| Compound | Case | Theory | Remark | Distance from As to N (the nearest N among the neighbors of As and of its starting site) [Å] | Stretching force constant between As and N (the nearest N among the neighbors of As and of its starting site) [eV/Å²] | Distance from As to N (the 2nd to 3rd nearest N among the neighbors of As and of its starting site) [Å] | Stretching force constant between As and N (the 2nd to 3rd nearest N among the neighbors of As and of its starting site) [eV/Å²] | Distance from As to N (the 4th nearest N among the neighbors of As and of its starting site) [Å] | Stretching force constant between As and N (the 4th nearest N among the neighbors of As and of its starting site) [eV/Å²] |
|---|---|---|---|---|---|---|---|---|---|
| beta-Si3N4 | As atom occupying a Si lattice site (AsSi), net charge -1, off-centre As in the optimised geometry, akin to an interstitial with an adjacent vacancy | PBEsol | its small supercell probably lowers the symmetry | 1.88 | 11.6 | 1.92 | 10.0 | 3.34 | -0.7 |